## Sr-Mg-Ir compound Sr2MgIr (space group R3m)
r2SCAN+rVV10 results
V_zz at the Ir nucleus: 6.61 ×10²¹ V/m²
asymmetry parameter η of the Ir EFG tensor: 0.00

## Sr-Ag-Au-In compound SrAgAuIn (space group R3m)
r2SCAN results
V_zz at the Au nucleus: 25.1 ×10²¹ V/m²
asymmetry parameter η of the Au EFG tensor: 0.00
magnitude of C_Q(Au): 332 MHz
highest NQR transition frequency for Au: 166 MHz

## Li4Ir2GaSi (space group P-4m2)
r2SCAN results
V_zz at the Ir nucleus: 3.97 ×10²¹ V/m²
asymmetry parameter η of the Ir EFG tensor: 0.96
magnitude of C_Q(Ir): 78.2 MHz
highest NQR transition frequency for Ir: 44.8 MHz

## HgInUCl6 (mercury indium uranium chloride) (space group P-31c)
r2SCAN+rVV10 results
V_zz at the Hg nucleus: 2.14 ×10²¹ V/m²
asymmetry parameter η of the Hg EFG tensor: 0.01
magnitude of C_Q(Hg): 20.1 MHz
highest NQR transition frequency for Hg: 10.0 MHz

## AgCuOsCl6 (silver copper osmium chloride) (space group P-31c)
r2SCAN results
V_zz at the Os nucleus: 1.57 ×10²¹ V/m²
asymmetry parameter η of the Os EFG tensor: 0.00
magnitude of C_Q(Os): 32.7 MHz
highest NQR transition frequency for Os: 16.4 MHz

## RbAgIrF6 (space group C2)
r2SCAN results
V_zz at the Ir nucleus: -43.0 ×10²¹ V/m²
asymmetry parameter η of the Ir EFG tensor: 0.08
magnitude of C_Q(Ir): 848 MHz
highest NQR transition frequency for Ir: 424 MHz

## Ta-V-Ir-Pt compound TaVIrPt (space group Pmmm)
r2SCAN results
V_zz at the Ir nucleus: -7.77 ×10²¹ V/m²
asymmetry parameter η of the Ir EFG tensor: 0.04
magnitude of C_Q(Ir): 153 MHz
highest NQR transition frequency for Ir: 76.7 MHz

## Ba2AuSe (barium gold selenide) (space group Cmcm)
r2SCAN+rVV10 results
V_zz at the Au nucleus: 13.4 ×10²¹ V/m²
asymmetry parameter η of the Au EFG tensor: 0.07
magnitude of C_Q(Au): 177 MHz
highest NQR transition frequency for Au: 88.7 MHz

## Sc3PtSi3 (space group C2/m)
r2SCAN results
V_zz at the Pt nucleus: 21.6 ×10²¹ V/m²
asymmetry parameter η of the Pt EFG tensor: 0.04

## KCoIrCl6 (space group C2)
r2SCAN+U+rVV10 results
V_zz at the Ir nucleus: 1.85 ×10²¹ V/m²
asymmetry parameter η of the Ir EFG tensor: 0.01
magnitude of C_Q(Ir): 36.5 MHz
highest NQR transition frequency for Ir: 18.2 MHz

## Ba-Zn-In compound Ba4ZnIn (space group P4/mmm)
r2SCAN+rVV10 results
V_zz at the Zn nucleus: 0.72 ×10²¹ V/m²
magnitude of C_Q(Zn): 2.13 MHz
highest NQR transition frequency for Zn: 0.640 MHz

## Lu5Ir4Si10 (space group P4/mbm)
r2SCAN results
V_zz at the Ir nucleus: -8.75 ×10²¹ V/m²
asymmetry parameter η of the Ir EFG tensor: 0.44
magnitude of C_Q(Ir): 173 MHz
highest NQR transition frequency for Ir: 89.1 MHz